Relaxed structures from a DFT study of W(CO)6 adsorbed on W(110), with half a layer of O in threefold hollows (2×1)

They can include metastable forms and reference structures, such as a clean host or a free molecule. Learned potentials proposed many of the starting structures, and made any amorphous part.

A slab (C6O14W65), relaxed in r2SCAN+rVV10 with the first 32 atoms held:
85
Lattice="10.9511 0 0 -3.6504 10.3248 0 0 0 29" pbc="T T F"
W 0.913 1.291 5
W 3.65 1.291 5
W 6.388 1.291 5
W 9.126 1.291 5
W 0 3.872 5
W 2.738 3.872 5
W 5.476 3.872 5
W 8.213 3.872 5
W -0.913 6.453 5
W 1.825 6.453 5
W 4.563 6.453 5
W 7.301 6.453 5
W -1.825 9.034 5
W 0.913 9.034 5
W 3.65 9.034 5
W 6.388 9.034 5
W 0 0 7.235
W 2.738 0 7.235
W 5.476 0 7.235
W 8.213 0 7.235
W -0.913 2.581 7.235
W 1.825 2.581 7.235
W 4.563 2.581 7.235
W 7.301 2.581 7.235
W -1.825 5.162 7.235
W 0.913 5.162 7.235
W 3.65 5.162 7.235
W 6.388 5.162 7.235
W -2.738 7.744 7.235
W 0 7.744 7.235
W 2.738 7.744 7.235
W 5.476 7.744 7.235
W 3.621 1.289 9.436
W 2.727 3.889 9.447
W 1.814 6.473 9.448
W 0.894 9.043 9.444
W 0.888 1.312 9.515
W 6.367 1.284 9.466
W 9.115 1.295 9.491
W -0.012 3.894 9.513
W 5.47 3.869 9.499
W 8.21 3.874 9.487
W 7.289 6.45 9.468
W -0.905 6.48 9.478
W 4.564 6.454 9.495
W 3.645 9.035 9.492
W 6.376 9.048 9.473
W -1.85 9.052 9.505
W 5.351 0.07 11.616
W 4.463 2.649 11.64
W 3.586 5.251 11.646
W 8.139 7.83 11.647
W 7.257 2.501 11.715
W 1.838 2.551 11.68
W 0.937 5.156 11.684
W 9.064 5.244 11.676
W 0.013 7.712 11.704
W 5.505 7.689 11.713
W 2.646 7.806 11.657
W -0.898 10.301 11.703
W 4.552 10.273 11.696
W 10.836 0.064 11.775
W 9.906 2.657 11.827
W 6.436 5.139 11.766
O 6.789 0.822 12.841
O 4.083 8.619 12.84
O 1.447 0.953 12.878
O 5.79 3.427 12.859
O 0.565 3.553 12.852
O -0.407 6.096 12.886
O 4.988 6.064 12.876
O -1.414 8.642 12.853
C 8.508 3.555 13.212
O 7.916 4.822 13.361
O 6.734 10.052 14.053
C 9.887 0.765 14.35
W 9.259 2.503 15.064
C 7.263 2.003 15.274
C 0.288 2.963 15.319
O 6.194 1.731 15.564
O 1.376 3.172 15.6
C 8.955 4.399 15.869
O 8.873 5.438 16.325
C 9.341 1.777 16.938
O 9.357 1.354 18.003

A slab (C6O14W65), relaxed in r2SCAN+rVV10 with the first 32 atoms held:
85
Lattice="10.9511 0 0 -3.6504 10.3248 0 0 0 29" pbc="T T F"
W 0.913 1.291 5
W 3.65 1.291 5
W 6.388 1.291 5
W 9.126 1.291 5
W 0 3.872 5
W 2.738 3.872 5
W 5.476 3.872 5
W 8.213 3.872 5
W -0.913 6.453 5
W 1.825 6.453 5
W 4.563 6.453 5
W 7.301 6.453 5
W -1.825 9.034 5
W 0.913 9.034 5
W 3.65 9.034 5
W 6.388 9.034 5
W 0 0 7.235
W 2.738 0 7.235
W 5.476 0 7.235
W 8.213 0 7.235
W -0.913 2.581 7.235
W 1.825 2.581 7.235
W 4.563 2.581 7.235
W 7.301 2.581 7.235
W -1.825 5.162 7.235
W 0.913 5.162 7.235
W 3.65 5.162 7.235
W 6.388 5.162 7.235
W -2.738 7.744 7.235
W 0 7.744 7.235
W 2.738 7.744 7.235
W 5.476 7.744 7.235
W 3.629 1.307 9.431
W 2.713 3.872 9.42
W 1.815 6.458 9.428
W 0.906 9.053 9.425
W 0.889 1.317 9.509
W 6.381 1.293 9.477
W 9.113 1.302 9.494
W -0.025 3.889 9.522
W 5.473 3.872 9.489
W 8.197 3.885 9.5
W 4.552 6.444 9.471
W -0.91 6.496 9.462
W 7.285 6.47 9.519
W 3.648 9.032 9.483
W 6.394 9.04 9.509
W -1.835 9.064 9.501
W 5.377 0.096 11.614
W 4.462 2.662 11.617
W 3.552 5.236 11.592
W 0.065 7.723 11.639
W 2.655 7.823 11.634
W 1.83 2.543 11.693
W 0.946 5.108 11.675
W 9.064 5.298 11.713
W -0.898 10.305 11.669
W 4.542 10.284 11.711
W 10.817 0.085 11.771
W 7.292 2.542 11.758
W 9.941 2.591 11.792
W 6.383 5.114 11.811
W 5.44 7.695 11.755
W 8.183 7.806 11.836
O -0.283 6.12 12.846
O 6.779 0.844 12.853
O 1.425 0.945 12.877
O 5.807 3.377 12.882
O 0.481 3.482 12.89
O 4.855 5.987 12.864
O -1.193 8.689 12.862
O 4.018 8.662 12.862
C 8.51 4.22 13.343
C 6.775 7.84 13.395
O 7.29 9.085 13.442
O 8.557 2.929 13.552
W 7.75 6.014 14.417
C 6.023 5.019 14.872
C -1.479 7.051 14.89
O 5.125 4.527 15.379
O -0.599 7.559 15.406
C 8.506 4.766 15.805
C 6.961 7.25 15.83
O 8.966 4.063 16.58
O 6.481 7.928 16.611

A slab (C6O14W65), relaxed in r2SCAN+rVV10 with the first 32 atoms held:
85
Lattice="10.9511 0 0 -3.6504 10.3248 0 0 0 29" pbc="T T F"
W 0.913 1.291 5
W 3.65 1.291 5
W 6.388 1.291 5
W 9.126 1.291 5
W 0 3.872 5
W 2.738 3.872 5
W 5.476 3.872 5
W 8.213 3.872 5
W -0.913 6.453 5
W 1.825 6.453 5
W 4.563 6.453 5
W 7.301 6.453 5
W -1.825 9.034 5
W 0.913 9.034 5
W 3.65 9.034 5
W 6.388 9.034 5
W 0 0 7.235
W 2.738 0 7.235
W 5.476 0 7.235
W 8.213 0 7.235
W -0.913 2.581 7.235
W 1.825 2.581 7.235
W 4.563 2.581 7.235
W 7.301 2.581 7.235
W -1.825 5.162 7.235
W 0.913 5.162 7.235
W 3.65 5.162 7.235
W 6.388 5.162 7.235
W -2.738 7.744 7.235
W 0 7.744 7.235
W 2.738 7.744 7.235
W 5.476 7.744 7.235
W 9.097 1.287 9.439
W 7.292 6.471 9.446
W 6.371 9.044 9.445
W 0.89 1.285 9.47
W 3.63 1.299 9.48
W 6.36 1.306 9.512
W -0.005 3.87 9.501
W 2.734 3.876 9.488
W 5.467 3.894 9.507
W 8.201 3.88 9.453
W -0.912 6.454 9.499
W 1.816 6.452 9.474
W 4.572 6.479 9.48
W -1.832 9.036 9.493
W 0.894 9.044 9.466
W 3.632 9.046 9.499
W 10.836 0.069 11.621
W 9.931 2.645 11.647
W 9.067 5.254 11.649
W 5.383 0.101 11.694
W 1.779 2.501 11.712
W 7.31 2.554 11.698
W 3.592 5.242 11.686
W 6.415 5.156 11.683
W 0.038 7.701 11.725
W 5.492 7.713 11.702
W 2.663 7.845 11.653
W 8.131 7.811 11.653
W -0.895 10.291 11.722
W 4.581 10.301 11.708
W 4.434 2.671 11.815
W 0.967 5.141 11.771
O 1.303 0.829 12.848
O -1.402 8.622 12.839
O 6.837 0.897 12.866
O 0.314 3.431 12.851
O 6.046 3.563 12.868
O -0.481 6.072 12.879
O 5.073 6.102 12.884
O 4.072 8.65 12.851
C 3.046 3.514 13.209
O 2.461 4.785 13.373
C 3.922 0.359 14.849
O 0.472 9.557 14.965
W 3.739 2.393 15.054
C 5.781 2.435 15.189
C 1.699 2.244 15.303
O 6.902 2.454 15.415
O 0.595 2.122 15.566
C 3.841 4.344 15.681
O 3.963 5.397 16.102
C 3.757 1.985 17.013
O 3.737 1.787 18.142

A slab (C6O14W65), relaxed in r2SCAN+rVV10 with the first 32 atoms held:
85
Lattice="10.9511 0 0 -3.6504 10.3248 0 0 0 29" pbc="T T F"
W 0.913 1.291 5
W 3.65 1.291 5
W 6.388 1.291 5
W 9.126 1.291 5
W 0 3.872 5
W 2.738 3.872 5
W 5.476 3.872 5
W 8.213 3.872 5
W -0.913 6.453 5
W 1.825 6.453 5
W 4.563 6.453 5
W 7.301 6.453 5
W -1.825 9.034 5
W 0.913 9.034 5
W 3.65 9.034 5
W 6.388 9.034 5
W 0 0 7.235
W 2.738 0 7.235
W 5.476 0 7.235
W 8.213 0 7.235
W -0.913 2.581 7.235
W 1.825 2.581 7.235
W 4.563 2.581 7.235
W 7.301 2.581 7.235
W -1.825 5.162 7.235
W 0.913 5.162 7.235
W 3.65 5.162 7.235
W 6.388 5.162 7.235
W -2.738 7.744 7.235
W 0 7.744 7.235
W 2.738 7.744 7.235
W 5.476 7.744 7.235
W 3.628 1.304 9.433
W 2.721 3.876 9.432
W 1.816 6.464 9.439
W 0.899 9.052 9.432
W 0.884 1.315 9.512
W 6.379 1.294 9.478
W 9.106 1.308 9.474
W -0.019 3.894 9.519
W 5.47 3.873 9.49
W 8.196 3.882 9.499
W 4.563 6.45 9.488
W -0.918 6.496 9.485
W 7.304 6.451 9.504
W 3.643 9.039 9.48
W 6.396 9.036 9.48
W -1.83 9.053 9.501
W 5.382 0.083 11.624
W 4.465 2.657 11.617
W 3.557 5.225 11.626
W 2.635 7.826 11.633
W 10.848 0.099 11.68
W 1.833 2.549 11.701
W 7.308 2.543 11.748
W 0.951 5.117 11.681
W 9.038 5.271 11.747
W 0.028 7.724 11.667
W 5.426 7.688 11.672
W -0.894 10.295 11.676
W 4.554 10.278 11.686
W 9.949 2.615 11.767
W 6.403 5.135 11.822
W 8.088 7.81 11.904
O 6.791 0.834 12.838
O 4.067 8.647 12.834
O 1.386 0.908 12.853
O 5.821 3.378 12.866
O 0.497 3.481 12.895
O -0.277 6.121 12.859
O 4.896 6.068 12.855
O -1.202 8.715 12.898
C 8.615 4.058 13.372
C 7.125 8.627 13.46
O 8.638 2.779 13.565
O 6.681 9.331 14.295
W 7.948 5.784 14.451
C 6.183 4.889 14.882
C -1.345 6.911 14.987
O 5.222 4.489 15.359
O -0.513 7.508 15.488
C 7.064 7.014 15.813
C 8.628 4.598 15.88
O 6.539 7.623 16.624
O 9.055 3.876 16.66

A slab (C6O14W65), relaxed in r2SCAN+rVV10 with the first 32 atoms held:
85
Lattice="10.9511 0 0 -3.6504 10.3248 0 0 0 29" pbc="T T F"
W 0.913 1.291 5
W 3.65 1.291 5
W 6.388 1.291 5
W 9.126 1.291 5
W 0 3.872 5
W 2.738 3.872 5
W 5.476 3.872 5
W 8.213 3.872 5
W -0.913 6.453 5
W 1.825 6.453 5
W 4.563 6.453 5
W 7.301 6.453 5
W -1.825 9.034 5
W 0.913 9.034 5
W 3.65 9.034 5
W 6.388 9.034 5
W 0 0 7.235
W 2.738 0 7.235
W 5.476 0 7.235
W 8.213 0 7.235
W -0.913 2.581 7.235
W 1.825 2.581 7.235
W 4.563 2.581 7.235
W 7.301 2.581 7.235
W -1.825 5.162 7.235
W 0.913 5.162 7.235
W 3.65 5.162 7.235
W 6.388 5.162 7.235
W -2.738 7.744 7.235
W 0 7.744 7.235
W 2.738 7.744 7.235
W 5.476 7.744 7.235
W 9.112 1.308 9.432
W 8.191 3.885 9.434
W 7.284 6.457 9.432
W 6.379 9.045 9.439
W 0.905 1.295 9.48
W 3.659 1.292 9.48
W 6.383 1.309 9.501
W -0.01 3.876 9.478
W 2.718 3.889 9.474
W 5.447 3.896 9.512
W -0.919 6.454 9.49
W 1.808 6.464 9.499
W 4.544 6.475 9.519
W -1.825 9.031 9.488
W 0.916 9.032 9.504
W 3.645 9.077 9.485
W 10.848 0.082 11.633
W 9.945 2.664 11.624
W 9.028 5.238 11.618
W 8.12 7.806 11.626
W 1.816 2.534 11.686
W 7.319 2.551 11.677
W 4.46 2.68 11.68
W 0.919 5.124 11.748
W 6.396 5.13 11.701
W 5.514 7.698 11.681
W 2.65 7.852 11.747
W -0.962 10.27 11.672
W 4.591 10.306 11.668
W 3.56 5.196 11.766
W 0.015 7.716 11.823
W 5.351 0.067 11.904
O 1.329 0.904 12.834
O 0.403 3.416 12.838
O 7.012 0.97 12.899
O 5.949 3.489 12.853
O -0.568 5.959 12.867
O 5.06 6.062 12.895
O -1.493 8.65 12.853
O 4.286 8.702 12.858
C 2.226 6.638 13.371
C 4.387 0.882 13.461
O 2.25 5.359 13.565
O 3.942 1.585 14.296
W 1.56 8.365 14.451
C -0.213 7.484 14.877
C 3.227 9.478 14.988
O -1.178 7.09 15.353
O 4.062 10.069 15.489
C 0.689 9.599 15.818
C 2.224 7.168 15.879
O 0.174 10.211 16.633
O 2.64 6.439 16.657

A slab (C6O14W65), relaxed in r2SCAN+rVV10 with the first 32 atoms held:
85
Lattice="10.9511 0 0 -3.6504 10.3248 0 0 0 29" pbc="T T F"
W 0.913 1.291 5
W 3.65 1.291 5
W 6.388 1.291 5
W 9.126 1.291 5
W 0 3.872 5
W 2.738 3.872 5
W 5.476 3.872 5
W 8.213 3.872 5
W -0.913 6.453 5
W 1.825 6.453 5
W 4.563 6.453 5
W 7.301 6.453 5
W -1.825 9.034 5
W 0.913 9.034 5
W 3.65 9.034 5
W 6.388 9.034 5
W 0 0 7.235
W 2.738 0 7.235
W 5.476 0 7.235
W 8.213 0 7.235
W -0.913 2.581 7.235
W 1.825 2.581 7.235
W 4.563 2.581 7.235
W 7.301 2.581 7.235
W -1.825 5.162 7.235
W 0.913 5.162 7.235
W 3.65 5.162 7.235
W 6.388 5.162 7.235
W -2.738 7.744 7.235
W 0 7.744 7.235
W 2.738 7.744 7.235
W 5.476 7.744 7.235
W 6.372 9.051 9.446
W 0.904 1.3 9.497
W 3.633 1.302 9.456
W 6.376 1.3 9.497
W 9.109 1.301 9.459
W -0.02 3.887 9.51
W 2.723 3.88 9.462
W 5.457 3.889 9.495
W 8.203 3.875 9.464
W -0.904 6.468 9.491
W 1.823 6.461 9.465
W 4.554 6.461 9.5
W 7.298 6.459 9.466
W -1.833 9.049 9.496
W 3.641 9.045 9.496
W 0.897 9.053 9.453
W 4.465 2.658 11.639
W 8.118 7.844 11.645
W 5.387 0.078 11.662
W 10.857 0.08 11.662
W 1.839 2.547 11.714
W 7.323 2.557 11.717
W 9.939 2.654 11.677
W 0.924 5.13 11.701
W 6.347 5.113 11.673
W 3.529 5.227 11.741
W 0.017 7.71 11.692
W 5.482 7.733 11.682
W 2.647 7.832 11.652
W -0.892 10.293 11.712
W 4.586 10.301 11.711
W 8.999 5.253 11.796
O 1.318 0.89 12.842
O 6.809 0.895 12.849
O 0.414 3.477 12.848
O -1.363 8.655 12.848
O 5.91 3.458 12.858
O -0.318 6.083 12.9
O 5.048 6.1 12.93
O 4.11 8.66 12.853
C 8.046 5.894 13.428
O 7.67 6.255 14.477
O 2.549 2.939 14.642
C 3.038 3.984 14.569
C 2.394 6.965 14.663
W 3.995 5.734 14.845
O 1.495 7.68 14.754
C 5.572 4.531 15.445
C 5.048 7.393 15.535
O 6.357 3.854 15.916
O 5.599 8.286 15.973
C 3.259 5.497 16.67
O 2.829 5.357 17.725

A slab (C6O14W65), relaxed in rev-vdW-DF2 with the first 32 atoms held:
85
Lattice="10.9873 0 0 -3.6624 10.3589 0 0 0 29.0957" pbc="T T F"
W 0.916 1.295 5.017
W 3.662 1.295 5.017
W 6.409 1.295 5.017
W 9.156 1.295 5.017
W 0 3.885 5.017
W 2.747 3.885 5.017
W 5.494 3.885 5.017
W 8.24 3.885 5.017
W -0.916 6.474 5.017
W 1.831 6.474 5.017
W 4.578 6.474 5.017
W 7.325 6.474 5.017
W -1.831 9.064 5.017
W 0.916 9.064 5.017
W 3.662 9.064 5.017
W 6.409 9.064 5.017
W 0 0 7.259
W 2.747 0 7.259
W 5.494 0 7.259
W 8.24 0 7.259
W -0.916 2.59 7.259
W 1.831 2.59 7.259
W 4.578 2.59 7.259
W 7.325 2.59 7.259
W -1.831 5.179 7.259
W 0.916 5.179 7.259
W 3.662 5.179 7.259
W 6.409 5.179 7.259
W -2.747 7.77 7.259
W 0 7.77 7.259
W 2.747 7.77 7.259
W 5.494 7.77 7.259
W 0.886 1.315 9.545
W 3.632 1.295 9.465
W 6.387 1.287 9.495
W 9.143 1.302 9.52
W -0.015 3.907 9.544
W 2.734 3.903 9.475
W 5.487 3.883 9.53
W 8.236 3.888 9.518
W -0.908 6.502 9.505
W 1.819 6.496 9.476
W 4.579 6.475 9.526
W 7.313 6.472 9.5
W -1.856 9.082 9.533
W 0.895 9.074 9.473
W 3.656 9.065 9.522
W 6.396 9.079 9.502
W 5.366 0.079 11.654
W 7.273 2.516 11.747
W 1.835 2.563 11.711
W 4.468 2.663 11.676
W 0.936 5.176 11.717
W 3.592 5.276 11.682
W 9.096 5.27 11.712
W 0.007 7.742 11.735
W 5.518 7.721 11.749
W 2.65 7.839 11.692
W 8.161 7.865 11.684
W -0.906 10.338 11.733
W 4.561 10.313 11.729
W 10.868 0.07 11.806
W 6.45 5.16 11.804
W 9.935 2.671 11.873
O 6.809 0.833 12.888
O 1.45 0.959 12.918
O 5.806 3.441 12.902
O 0.567 3.569 12.901
O -0.403 6.121 12.93
O 5.004 6.087 12.923
O -1.411 8.674 12.898
O 4.095 8.654 12.885
C 8.529 3.568 13.26
O 7.935 4.844 13.399
O 6.756 10.092 14.13
C 9.929 0.785 14.414
W 9.281 2.534 15.118
C 7.293 1.991 15.338
C 0.267 3.049 15.394
O 6.225 1.701 15.646
O 1.349 3.294 15.703
C 8.911 4.414 15.943
O 8.78 5.445 16.426
C 9.384 1.807 17.001
O 9.415 1.385 18.075

A slab (C6O14W65), relaxed in vdW-DF2 with the first 32 atoms held:
85
Lattice="11.2424 0 0 -3.7475 10.5994 0 0 0 29.7714" pbc="T T F"
W 0.937 1.325 5.133
W 3.747 1.325 5.133
W 6.558 1.325 5.133
W 9.369 1.325 5.133
W 0 3.975 5.133
W 2.811 3.975 5.133
W 5.622 3.975 5.133
W 8.431 3.975 5.133
W -0.937 6.625 5.133
W 1.873 6.625 5.133
W 4.684 6.625 5.133
W 7.495 6.625 5.133
W -1.874 9.274 5.133
W 0.937 9.274 5.133
W 3.747 9.274 5.133
W 6.558 9.274 5.133
W 0 0 7.428
W 2.811 0 7.428
W 5.622 0 7.428
W 8.431 0 7.428
W -0.937 2.65 7.428
W 1.873 2.65 7.428
W 4.684 2.65 7.428
W 7.495 2.65 7.428
W -1.874 5.299 7.428
W 0.937 5.299 7.428
W 3.747 5.299 7.428
W 6.558 5.299 7.428
W -2.811 7.95 7.428
W 0 7.95 7.428
W 2.811 7.95 7.428
W 5.622 7.95 7.428
W 3.716 1.325 9.692
W 6.54 1.325 9.732
W 9.354 1.335 9.727
W 2.795 3.987 9.703
W 8.426 3.98 9.736
W 1.863 6.646 9.698
W 7.484 6.625 9.723
W -0.924 6.655 9.733
W 0.92 9.294 9.697
W 3.742 9.279 9.748
W 6.539 9.281 9.714
W 0.907 1.343 9.766
W -0.013 3.995 9.771
W 5.612 3.979 9.752
W 4.688 6.624 9.755
W -1.89 9.287 9.754
W 5.49 0.081 11.943
W 11.127 0.102 11.995
W 1.886 2.618 12.004
W 7.43 2.55 11.996
W 4.548 2.721 11.956
W 0.979 5.288 11.998
W 3.666 5.402 11.96
W 9.294 5.395 11.977
W 0.03 7.919 12.012
W 5.674 7.898 12.037
W 2.708 8.028 11.964
W 8.34 8.059 11.966
W -0.913 10.573 12.02
W 4.711 10.553 12.021
W 6.617 5.266 12.071
W 10.111 2.747 12.16
O 6.979 0.847 13.182
O 1.381 0.92 13.187
O 5.961 3.502 13.169
O 0.585 3.642 13.187
O 5.128 6.218 13.2
O -0.403 6.269 13.204
O 4.19 8.845 13.162
O -1.439 8.875 13.177
C 8.874 3.668 13.702
O 8.194 4.87 13.766
C 9.642 0.617 15.407
O 6.063 10.07 15.424
W 9.453 2.677 15.683
C 0.308 2.752 15.744
C 7.361 2.478 15.858
O 1.45 2.756 15.893
O 6.234 2.33 16.035
C 9.462 4.709 16.259
O -1.725 5.799 16.62
C 9.487 2.288 17.71
O 9.47 2.106 18.851

A slab (C6O14W65), relaxed in rev-vdW-DF2 with the first 32 atoms held:
85
Lattice="10.9873 0 0 -3.6624 10.3589 0 0 0 29.0957" pbc="T T F"
W 0.916 1.295 5.017
W 3.662 1.295 5.017
W 6.409 1.295 5.017
W 9.156 1.295 5.017
W 0 3.885 5.017
W 2.747 3.885 5.017
W 5.494 3.885 5.017
W 8.24 3.885 5.017
W -0.916 6.474 5.017
W 1.831 6.474 5.017
W 4.578 6.474 5.017
W 7.325 6.474 5.017
W -1.831 9.064 5.017
W 0.916 9.064 5.017
W 3.662 9.064 5.017
W 6.409 9.064 5.017
W 0 0 7.259
W 2.747 0 7.259
W 5.494 0 7.259
W 8.24 0 7.259
W -0.916 2.59 7.259
W 1.831 2.59 7.259
W 4.578 2.59 7.259
W 7.325 2.59 7.259
W -1.831 5.179 7.259
W 0.916 5.179 7.259
W 3.662 5.179 7.259
W 6.409 5.179 7.259
W -2.747 7.77 7.259
W 0 7.77 7.259
W 2.747 7.77 7.259
W 5.494 7.77 7.259
W 0.885 1.32 9.54
W 3.638 1.311 9.462
W 6.399 1.299 9.509
W 9.134 1.313 9.502
W -0.02 3.907 9.547
W 2.728 3.89 9.461
W 5.488 3.887 9.52
W 8.223 3.896 9.529
W -0.923 6.517 9.512
W 1.821 6.487 9.468
W 4.578 6.47 9.517
W 7.33 6.474 9.534
W -1.838 9.08 9.53
W 0.9 9.084 9.461
W 3.655 9.068 9.51
W 6.417 9.066 9.51
W 5.393 0.089 11.66
W 10.88 0.103 11.714
W 1.834 2.561 11.733
W 4.473 2.673 11.653
W 0.949 5.14 11.714
W 3.565 5.252 11.664
W 5.441 7.718 11.709
W 0.018 7.753 11.698
W 2.637 7.86 11.671
W -0.905 10.331 11.708
W 4.564 10.316 11.719
W 7.325 2.555 11.781
W 9.981 2.625 11.801
W 9.069 5.29 11.784
W 6.42 5.16 11.858
W 8.109 7.837 11.955
O 6.809 0.843 12.882
O 1.39 0.915 12.896
O 5.838 3.396 12.909
O 0.501 3.497 12.938
O -0.281 6.146 12.903
O 4.916 6.09 12.906
O -1.208 8.749 12.945
O 4.077 8.679 12.88
C 8.637 4.079 13.422
C 7.135 8.657 13.517
O 8.675 2.788 13.599
O 6.693 9.35 14.372
W 7.974 5.794 14.504
C 6.216 4.868 14.951
C -1.367 6.943 15.043
O 5.261 4.451 15.446
O -0.54 7.551 15.558
C 8.677 4.626 15.947
C 7.069 7.013 15.875
O 9.121 3.916 16.74
O 6.534 7.607 16.703

A slab (C6O14W65), relaxed in vdW-DF2 with the first 32 atoms held:
85
Lattice="11.2424 0 0 -3.7475 10.5994 0 0 0 29.7714" pbc="T T F"
W 0.937 1.325 5.133
W 3.747 1.325 5.133
W 6.558 1.325 5.133
W 9.369 1.325 5.133
W 0 3.975 5.133
W 2.811 3.975 5.133
W 5.622 3.975 5.133
W 8.431 3.975 5.133
W -0.937 6.625 5.133
W 1.873 6.625 5.133
W 4.684 6.625 5.133
W 7.495 6.625 5.133
W -1.874 9.274 5.133
W 0.937 9.274 5.133
W 3.747 9.274 5.133
W 6.558 9.274 5.133
W 0 0 7.428
W 2.811 0 7.428
W 5.622 0 7.428
W 8.431 0 7.428
W -0.937 2.65 7.428
W 1.873 2.65 7.428
W 4.684 2.65 7.428
W 7.495 2.65 7.428
W -1.874 5.299 7.428
W 0.937 5.299 7.428
W 3.747 5.299 7.428
W 6.558 5.299 7.428
W -2.811 7.95 7.428
W 0 7.95 7.428
W 2.811 7.95 7.428
W 5.622 7.95 7.428
W 3.727 1.344 9.68
W 6.544 1.334 9.737
W 9.345 1.348 9.733
W 2.793 3.992 9.696
W 5.621 3.977 9.746
W 1.854 6.639 9.692
W 4.679 6.632 9.74
W 7.496 6.623 9.727
W -1.866 9.291 9.737
W 0.921 9.289 9.688
W 3.744 9.284 9.738
W 6.559 9.279 9.721
W 0.919 1.347 9.752
W -0.02 3.988 9.774
W 8.421 3.978 9.754
W -0.96 6.65 9.773
W 5.51 0.099 11.923
W 4.57 2.722 11.944
W 3.62 5.398 11.942
W 11.138 0.103 11.954
W 1.909 2.619 11.998
W 0.966 5.273 12.001
W 6.574 5.262 12.031
W 0.032 7.921 11.999
W 5.592 7.898 11.982
W 2.689 8.034 11.957
W -0.912 10.557 11.985
W 4.709 10.562 12.015
W 7.531 2.623 12.103
W 10.179 2.729 12.095
W 9.242 5.357 12.079
W 8.284 8 12.124
O 6.968 0.844 13.163
O 1.408 0.929 13.155
O 0.534 3.597 13.185
O 5.955 3.567 13.166
O 5.109 6.201 13.164
O -0.428 6.267 13.185
O -1.251 8.927 13.216
O 4.179 8.86 13.164
C 7.499 8.299 14.022
O 7.153 8.494 15.109
C 10.058 1.778 15.235
W 8.869 3.485 15.156
C 7.164 2.301 15.435
O 10.671 0.822 15.455
C -0.691 4.702 15.463
C 7.513 5.05 15.479
O 6.232 1.73 15.802
O 0.214 5.314 15.829
O 6.704 5.792 15.835
C 8.953 3.371 17.18
O 9.013 3.297 18.332
